Computed values

| crystal | space group | case | functional | remark | result |
|---|---|---|---|---|---|
| cubic SrTiO<sub>3</sub> | Pm-3m, no. 221 | platinum incorporated on the titanium sublattice (Pt<sub>Ti</sub>) | hybrid DFT (HSE06) | this charge state isn't settled | closest platinum–oxygen distance, charge state 0 1.98 Å; Pt displacement from the ideal lattice site, charge state 0 0.00 Å; closest platinum–oxygen distance, charge state -2 2.02 Å; Pt displacement from the ideal lattice site, charge state -2 0.00 Å |
| ferroelectric LiNbO<sub>3</sub> | R3c, no. 161 | platinum at an interstitial site (Pt<sub>i</sub>) | DFT (r2SCAN) | the guest may have taken a host atom's site | closest platinum–oxygen distance, charge state +6 1.90 Å; closest platinum–oxygen distance, charge state +5 1.94 Å; closest platinum–oxygen distance, charge state +4 2.01 Å; closest platinum–oxygen distance, charge state +2 2.03 Å; closest platinum–oxygen distance, charge state 0 2.00 Å |